Q: What does DFT-r2SCAN give for Pb4TeSSe2 (I4/mmm) (remark: doubtful: the cell and its end members may not have kept one structure)?
A: The ΔE_mix vs. P4/mmm Pb2SSe and P4/mmm Pb2TeSe is 7.840 meV per atom.